DFT results

Bi₂MoO₆ (Cmce), mobile electrons
functional: r²SCAN with spin–orbit coupling
remark: The undoped crystal's own electrons and holes change the coefficient by 10 μV/K or more up to 10¹⁹ per cm³ at 600 K and up to 10¹⁹ at 900 K, and the second set's often at heavier doping and lower temperature too. Those values hang on the gap, and on giving electrons and holes the same relaxation time. r2SCAN usually makes a gap too narrow. HSE06 gives these bands a gap of 1.02 eV
900 K Seebeck coefficient when doped to 1e+18 carriers per cubic centimeter: -207 μV K⁻¹
900 K Seebeck coefficient when doped to 1e+19 carriers per cubic centimeter: -222 μV K⁻¹
900 K Seebeck coefficient when doped to 1e+20 carriers per cubic centimeter: -167 μV K⁻¹

SrO₂ (I4/mmm), mobile electrons
functional: r²SCAN with spin–orbit coupling
900 K Seebeck coefficient when doped to 1e+18 carriers per cubic centimeter: -708 μV K⁻¹
900 K Seebeck coefficient when doped to 1e+19 carriers per cubic centimeter: -512 μV K⁻¹
900 K Seebeck coefficient when doped to 1e+20 carriers per cubic centimeter: -332 μV K⁻¹
900 K Seebeck coefficient when doped to 1e+21 carriers per cubic centimeter: -215 μV K⁻¹

Ag₃TaS₄ (P4̄3m), p-type carriers
functional: HSE06 with spin–orbit coupling
900 K Seebeck coefficient when doped to 1e+18 carriers per cubic centimeter: 738 μV K⁻¹
900 K Seebeck coefficient when doped to 1e+19 carriers per cubic centimeter: 540 μV K⁻¹
900 K Seebeck coefficient when doped to 1e+20 carriers per cubic centimeter: 344 μV K⁻¹
900 K Seebeck coefficient when doped to 1e+21 carriers per cubic centimeter: 156 μV K⁻¹

Be2Sn2AsP3 (C2), holes
functional: r²SCAN with spin–orbit coupling
remark: The undoped crystal's own electrons and holes change the coefficient by 10 μV/K or more up to 10¹⁸ per cm³ at 900 K, and the second set's often at heavier doping and lower temperature too. Those values hang on the gap, and on giving electrons and holes the same relaxation time. r2SCAN usually makes a gap too narrow. HSE06 gives these bands a gap of 1.44 eV
900 K Seebeck coefficient when doped to 1e+18 carriers per cubic centimeter: 606 μV K⁻¹
900 K Seebeck coefficient when doped to 1e+19 carriers per cubic centimeter: 426 μV K⁻¹
900 K Seebeck coefficient when doped to 1e+20 carriers per cubic centimeter: 245 μV K⁻¹
900 K Seebeck coefficient when doped to 1e+21 carriers per cubic centimeter: 107 μV K⁻¹

Rb2Pd(NO2)2Cl2 (Cmce), holes
functional: r²SCAN with spin–orbit coupling
900 K Seebeck coefficient when doped to 1e+18 carriers per cubic centimeter: 771 μV K⁻¹
900 K Seebeck coefficient when doped to 1e+19 carriers per cubic centimeter: 572 μV K⁻¹
900 K Seebeck coefficient when doped to 1e+20 carriers per cubic centimeter: 373 μV K⁻¹
900 K Seebeck coefficient when doped to 1e+21 carriers per cubic centimeter: 162 μV K⁻¹

Al(TeO₃)F (P2₁/c), mobile electrons
functional: r²SCAN with spin–orbit coupling
900 K Seebeck coefficient when doped to 1e+18 carriers per cubic centimeter: -784 μV K⁻¹
900 K Seebeck coefficient when doped to 1e+19 carriers per cubic centimeter: -586 μV K⁻¹
900 K Seebeck coefficient when doped to 1e+20 carriers per cubic centimeter: -388 μV K⁻¹
900 K Seebeck coefficient when doped to 1e+21 carriers per cubic centimeter: -192 μV K⁻¹

Ag₃BiCd₂O₆ (C2/m), mobile electrons
functional: r²SCAN with spin–orbit coupling
remark: The undoped crystal's own electrons and holes change the coefficient by 10 μV/K or more up to 10¹⁹ per cm³ at 300 K, up to 10²⁰ at 600 K and up to 10²⁰ at 900 K, and the second set's often at heavier doping and lower temperature too. Those values, of which some even have their sign reversed, hang on the overlap, and on giving electrons and holes the same relaxation time. r2SCAN can close a real gap. HSE06 gives these bands a gap of 0.76 eV
900 K Seebeck coefficient when doped to 1e+18 carriers per cubic centimeter: -12 μV K⁻¹
900 K Seebeck coefficient when doped to 1e+19 carriers per cubic centimeter: -15 μV K⁻¹
900 K Seebeck coefficient when doped to 1e+20 carriers per cubic centimeter: -39 μV K⁻¹

CaZn₂F₆ (C2/m), mobile electrons
functional: r²SCAN with spin–orbit coupling
900 K Seebeck coefficient when doped to 1e+18 carriers per cubic centimeter: -562 μV K⁻¹
900 K Seebeck coefficient when doped to 1e+19 carriers per cubic centimeter: -364 μV K⁻¹
900 K Seebeck coefficient when doped to 1e+20 carriers per cubic centimeter: -178 μV K⁻¹